Simulation summary

According to HSE, the H-H pair (H_i–H_i) in InGaZnO4 [P2/m] (alloy with ordered site occupancy) has a total magnetisation (charge state +2) of 0 Bohr magnetons.

At the HSE level, the S-H pair (S_C–H_i) in diamond (C) shows a total magnetisation (charge state +1) of 0 Bohr magnetons, a total magnetisation (charge state 0) of 1 Bohr magnetons and a total magnetisation (charge state -1) of 0 Bohr magnetons.

At the HSE level, the Ga-H pair (Ga_Sn–H_i) in alpha-SnO shows a total magnetisation (charge state 0) of 0 Bohr magnetons.

According to HSE, Ge on Al's site next to Mg on Al's site in alpha-Al2O3 [R-3c] (remark: some electrons of Ge_Al–Mg_Al(-4) may be the host's own) has a total magnetisation (charge state -4) of 0 Bohr magnetons.

According to HSE, the Be-N pair (BeGa–NO) in beta-Ga2O3 (remark: Be_Ga–N_O(+4) has rearranged away from the named sites; Be_Ga–N_O(+4) may not be converged; the host may rearrange around Be_Ga–N_O(+4)) has a total magnetisation (charge state +4) of 0 Bohr magnetons.

At the HSE level, Sr on La's site next to Zr on La's site in hexagonal La2O3 [P-3m1] (remark: the host may rearrange around Sr_La–Zr_La(-1)) shows a total magnetisation (charge state -1) of 1 Bohr magnetons.

According to HSE, the B-B pair (BSi–BSi) in zincblende SiC has a total magnetisation (charge state 0) of 0 Bohr magnetons, a total magnetisation (charge state -1) of 1 Bohr magnetons and a total magnetisation (charge state -2) of 0 Bohr magnetons.

According to HSE, the C-W pair (CO–WHf) in monoclinic HfO2 (remark: the host may rearrange around C_O–W_Hf(+8); C_O–W_Hf(+8) may not be converged; C_O–W_Hf can rearrange into a lower defect) has a total magnetisation (charge state +8) of 0 Bohr magnetons.

At the HSE level, B on Ga's site next to a vacancy of Ga in wurtzite GaN [P63mc] (remark: B_Ga–v_Ga can rearrange into a lower defect) shows a total magnetisation (charge state -1) of 2 Bohr magnetons, a total magnetisation (charge state -2) of 1 Bohr magnetons and a total magnetisation (charge state -3) of 0 Bohr magnetons.

According to HSE, Sc on Zr's site next to Si on Zr's site in monoclinic ZrO2 [P21/c] (remark: some electrons of Sc_Zr–Si_Zr(-2) may be the host's own) has a total magnetisation (charge state -2) of 1 Bohr magnetons.

According to HSE, the Mg-Mg pair (MgSi–MgSi) in alpha-quartz SiO2 (remark: Mg_Si–Mg_Si can rearrange into a lower defect) has a total magnetisation (charge state 0) of 0 Bohr magnetons, a total magnetisation (charge state -1) of 1 Bohr magnetons and a total magnetisation (charge state -2) of 0 Bohr magnetons.

According to HSE, the As-As pair (AsTe–AsTe) in zincblende CdTe (remark: a lower state of As_Te–As_Te(+1) may be missing) has a total magnetisation (charge state +1) of 1 Bohr magnetons.

At the HSE level, Sn on Ge's site next to a vacancy of Ge in zinc-blende SiGe [F-43m] (an ordered alloy) (remark: Sn_Ge–v_Ge(-1) can rearrange into a lower defect) shows a total magnetisation (charge state -1) of 1 Bohr magnetons.

At the HSE level, the O-O pair (O_i–O_i) in bixbyite Y2O3 shows a total magnetisation (charge state +2) of 2 Bohr magnetons, a total magnetisation (charge state +1) of 1 Bohr magnetons, a total magnetisation (charge state 0) of 0 Bohr magnetons and a total magnetisation (charge state -2) of 0 Bohr magnetons.

At the HSE level, Zn on Si's site next to interstitial Ni in diamond cubic Si [Fd-3m] shows a total magnetisation (charge state -1) of 1 Bohr magnetons.

According to HSE, a vacancy of N next to interstitial H in wurtzite AlN [P63mc] has a total magnetisation (charge state 0) of 0 Bohr magnetons, a total magnetisation (charge state -1) of 1 Bohr magnetons and a total magnetisation (charge state -2) of 0 Bohr magnetons.